crystal; symmetry; case; functional; minimum optical phonon frequency ω_min at the Γ point (imaginary modes negative) [cm-1]
monoclinic ordered Ta0.4Nb0.6N; Cm; -; PET-MAD-S 1.6 (machine-learned potential); 158.6
α-MoSi2; I4/mmm; -1.5% biaxial strain in the (110) plane; MACE-MPA-0 (machine-learned potential); 249.4